Computed values

crystal & symmetry & case & theory & remark & result & experimental value \\
\hline
wurtzite InN & - & - & r²SCAN & doubtful: so small a gap may close between the k-points & computed E_g 0.09 eV & band gap 0.7 eV (300 K, direct) \\
Y & P63/mmc & at 6 GPa & MEAM (force field) & - & cell volume per atom 29.8 Å^3/atom & - \\
Ti3Zr2HfN6 & P3m1 & -0.5% biaxial strain in the (11-20) plane & SevenNet-0 (machine-learned potential) & - & strain energy E_s 0.680 meV per atom; average in-plane stress (σ_xx + σ_yy)/2 (tensile > 0) -2.020 GPa & - \\
Al2GeSiO7 & Cm & - & WC & - & electron effective mass m* 0.44 m0 & - \\
MoWS4 & - & two-dimensional (2D) nanosheet, -1% biaxial strain in its plane & HSE06@PBE & - & CBM depth below vacuum 3.61 eV & - \\
YSrNa3Se4 & P-43m & - & r²SCAN & - & harmonic mean of the directional hole effective masses 1.270 m0 & - \\
fluorite TiO2 & Fm-3m & - & revPBE & - & harmonic mean of the directional hole effective masses 0.573 m0 & TiO2 (anatase, I41/amd): hole mass 0.8 m_e (298 K) \\
NiPtSi2 & Pmn21 & -3% uniaxial strain along [010] & GGA-PBE & - & distance from Ni to its farthest first-shell neighbor 2.868 Å; mean lateral strain ε_lat 1.060 % & - \\